First-principles data

intermetallic CaScCu2Ga2 (11-20) [P-3m1, no. 164], film thickness 4.3 Å | HSE06 hybrid DFT | DOS within ~0.2 eV of EF: 0.323 states/eV per atom
platinum (Pt), film with its surfaces parallel to the (111) planes, ca. 9 Å thick | DFT (PBEsol) | DOS within ~0.2 eV of EF: 1.873 states/eV per atom
intermetallic RhInBi [F-43m, no. 216] | r2SCAN meta-GGA | DOS within ~0.2 eV of EF: 0.416 states/eV per atom | mean carrier speed at the Fermi energy: 7.771 10⁵ m/s
niobium titanium carbide (Nb2TiC3) [C2/m, no. 12], (010) facet, film thickness 14.0 Å | r2SCAN+D3(BJ) | DOS within ~0.2 eV of EF: 0.339 states/eV per atom
intermetallic Nb5Sn (100) [Cmmm, no. 65], film thickness 9.2 Å | HSE03 | DOS within ~0.2 eV of EF: 0.769 states/eV per atom
Ca4IrPt [C2/c], (001) surface, 10.5 Å film | r2SCAN meta-GGA | DOS within ~0.2 eV of EF: 0.535 states/eV per atom
yttrium scandium gold germanide (YScAu2Ge2) [P3m1, no. 156], (11-20) facet, film thickness 4.4 Å | rMS-RPBEl | DOS within ~0.2 eV of EF: 0.325 states/eV per atom
intermetallic VPd2Cu (110) [P4/mmm, no. 123], film thickness 5.8 Å | DFT-LDA | DOS within ~0.2 eV of EF: 0.963 states/eV per atom
intermetallic CoPt4, film with its surfaces parallel to the (10-11) planes, ≈7-Å-thick layer, film plane {733} in the underlying cubic frame, outermost Pt exchanged for Pd | DFT (PBEsol) | DOS within ~0.2 eV of EF: 1.461 states/eV per atom | near-EF spin polarization: -17.76 % | maximum site-projected spin moment: 2.046 μB
CaHgSn, (10-10) film, about 8 Å thick, with Ag for the outermost Hg | DFT (PBEsol) | DOS within ~0.2 eV of EF: 0.557 states/eV per atom
In4GeS3 (100) [I4/mmm, no. 139], film thickness 8.4 Å | BEEF-vdW | DOS within ~0.2 eV of EF: 0.259 states/eV per atom
tantalum titanium carbide (Ta3TiC4) [R-3m, no. 166], (11-20) facet, film thickness 7.8 Å | r2SCAN meta-GGA | DOS within ~0.2 eV of EF: 0.317 states/eV per atom
Fe3Ni2 [Pmna] | DFT (PBEsol) | DOS within ~0.2 eV of EF: 0.948 states/eV per atom | near-EF spin polarization: -43.80 % | GH: 77.14 GPa | E_Hill: 204.3 GPa | maximum site-projected spin moment: 2.574 μB | VRH Poisson's ratio: 0.325; vs measured: Fe0.60Ni0.40 (alloy, Fm-3m): shear modulus 72 GPa (paramagnetic-state modulus); Fe0.6Ni0.4 (alloy, Fm-3m): ordered moment 2.44 μB (polycrystal, for Fe, 298 K, disordered, neutron scattering)
intermetallic RhNi4Al5 (101) [P4/mmm, no. 123], film thickness 8.5 Å | DFT (PBEsol) | DOS within ~0.2 eV of EF: 0.488 states/eV per atom
intermetallic WCo2Ni, film with its surfaces parallel to the (100) planes, ~9 Å thick ({110} of the parent tetragonal lattice), outermost Co replaced by Ir | GAM | DOS within ~0.2 eV of EF: 1.015 states/eV per atom
TiNbSi [P-62m], (10-10) surface, 5.9 Å film | DFT (PBEsol) | DOS within ~0.2 eV of EF: 1.194 states/eV per atom
BaRhPtIn2 [P4/nmm], (100) surface, 4.6 Å film | DFT (PBEsol) | DOS within ~0.2 eV of EF: 0.598 states/eV per atom
rocksalt gallium telluride (001) [Fm-3m, no. 225], film thickness 8.7 Å | DFT-LDA | DOS within ~0.2 eV of EF: 0.437 states/eV per atom
titanium carbide (Ti4C) [R-3m, no. 166] | MS1 | DOS within ~0.2 eV of EF: 0.990 states/eV per atom
intermetallic Ca2VIr3 (10-10) [P6_3/mmc, no. 194], film thickness 14.2 Å | DFT (PBEsol) | DOS within ~0.2 eV of EF: 0.692 states/eV per atom
platinum monoboride (PtB), film with its surfaces parallel to the (11-20) planes, ca. 9 Å thick | HSE06 hybrid DFT | DOS within ~0.2 eV of EF: 0.166 states/eV per atom
intermetallic Mg3Ir2Ag (110) [P4/mmm, no. 123], film thickness 11.2 Å | MS-PBEl (remark: doubtful) | DOS within ~0.2 eV of EF: 0.451 states/eV per atom
Sc4BBr3Cl2 (010) [C2/m, no. 12], film thickness 5.4 Å | r2SCAN+SOC | DOS within ~0.2 eV of EF: 0.658 states/eV per atom
vanadium silicide (V5Si) [Cmmm, no. 65], (100) facet, film thickness 8.1 Å | HSE06 hybrid DFT | DOS within ~0.2 eV of EF: 0.553 states/eV per atom
intermetallic IrIn3 (010) [Pnma, no. 62], film thickness 8.3 Å | DFT (PBEsol) (remark: doubtful) | DOS within ~0.2 eV of EF: 0.502 states/eV per atom
intermetallic WIr (110) [P4/mmm, no. 123], film thickness 5.8 Å | DFT-LDA | DOS within ~0.2 eV of EF: 1.027 states/eV per atom
intermetallic Sr2AgZn (010) [Amm2, no. 38], film thickness 6.8 Å | optB88-vdW | DOS within ~0.2 eV of EF: 0.647 states/eV per atom
intermetallic NiIn3 (100) [P4_2/mnm, no. 136], film thickness 10.1 Å | GAM | DOS within ~0.2 eV of EF: 0.559 states/eV per atom
intermetallic Ir3Cu4Al3 (100) [P2/m, no. 10], film thickness 11.3 Å | DFT (PBEsol) | DOS within ~0.2 eV of EF: 0.459 states/eV per atom
titanium cobalt silicide (TiCoSi4) [R-3m, no. 166], (11-20) facet, film thickness 3.6 Å | DFT-LDA | DOS within ~0.2 eV of EF: 0.542 states/eV per atom
Ru2CoNiGe4 [Cm], (010) surface, 9.3 Å film | vdW-DF-cx | DOS within ~0.2 eV of EF: 0.584 states/eV per atom
silver selenide (Ag5Se) [P-62m, no. 189], (10-10) facet, film thickness 4.4 Å | HISS | DOS within ~0.2 eV of EF: 0.347 states/eV per atom